First-principles data

- monoclinic EuBeSbO5 (C2/c): GGA-PBEsol PBEsol energy gap between non-f states at the valency found in the Hubbard-I limit 3.5 eV
- tetragonal SrAg2Zn2 (I4/mmm): r²SCAN mean atomic volume 21.6 Å³ per atom
- orthorhombic BaAg2Te2 (Pnma): HSE calculated bandgap 1.48 eV
- orthorhombic LiS·H2O (Immm): HSE calculated smallest valence-to-conduction band separation at the same k-point 3.60 eV
- orthorhombic LuNiB4 (Cmmm): GGA-PBE D_calc 8.25 g/cm^3, cohesion energy 6.20 eV per atom, DOS(EF) 0.34 per eV per atom
- NiAl2S4 (P3m1): r²SCAN mean atomic volume 19.2 Å³ per atom
- MnP-type FeS (Pnma): r²SCAN D_calc 4.97 g/cm^3, cohesion energy 4.29 eV per atom, DOS(EF) 0.17 per eV per atom; vs lab value: FeS (NiAs type, P63/mmc): cohesive energy = 4.14 eV per atom; FeS (hexagonal): density = 4740 kg/m³ (298 K)
- trigonal LiScZr2Se6 (P-31m): r2SCAN+rVV10 D_calc 4.91 g/cm^3, ΔE vs. competing phases 16 meV/atom, cohesion energy 5.06 eV per atom
- RbKBi2O4 (C2): r²SCAN net magnetic moment μ 0.00 μB/atom
- monoclinic Ti5O7 (C2/m): r²SCAN net magnetic moment μ 0.00 μB/atom
- monoclinic Co3Fe3O6(BO3)2 (P2_1/m): r²SCAN net magnetic moment μ 0.00 μB/atom
- monoclinic Ca2MnOsO6 (P2_1/c): r²SCAN current spin polarization P (maximized over direction) 0.0 %, largest altermagnetic band splitting 0.00 eV, average altermagnetic spin splitting 0.000 eV, E(lowest non-altermagnetic order) − E(lowest altermagnetic order) -57.2 meV per magnetic atom
- Rb3Fe4Cl12 (R-3): r2SCAN+U+rVV10 fit to orders spin-wave bandwidth (total-energy mapping method) 59 meV, paramagnetic Curie temperature θp by total-energy mapping of magnetic orders -493 K, spin-wave velocity vsw from exchange constants fitted to different magnetic orders 18.1 km s⁻¹
- cubic SrCaFeNbO6 (F-43m): r2SCAN+U maximum local magnetic moment 4.00 μ_B, Js 0.00 T, energy of the lowest non-ferromagnetic order relative to the ferromagnetic state -29 meV per magnetic atom
- CsNaSe (P4/nmm): GGA-PBE bulk modulus 17 GPa
- orthorhombic ReB2 (Pmmn): GGA-PBE formation energy per atom -0.36 eV per atom